Calculated properties

Compound & Case & Functional & Remark & log10(p$_{vap}$/Pa) at 25 °C & log10(p$_{vap}$/Pa) at 75 °C & log10(p$_{vap}$/Pa) at 125 °C & Sublimation temperature at 1 Torr vapor pressure [K] \\
\hline
solid Mo(C5H5)(allyl)(CO)2 & molecular crystal, space group P21/c, 8 formula units per primitive cell, hypothetical packing copied from the Cr analogue, an ordered model of a disordered crystal & r²SCAN+rVV10//rev-vdW-DF2 & the same calculation in rev-vdW-DF2 missed its lab check on differences between like compounds; melting and decomposition are ignored & -1.0 & 1.4 & 3.1 & 368 \\